Calculated properties

CaBe2Ge2-type LaNi2As2 by DFT-r2SCAN -> ΔE_f -0.93 eV atom⁻¹
Ag2FeO4 (Fd-3m) by DFT-r2SCAN -> ΔE_f -0.63 eV atom⁻¹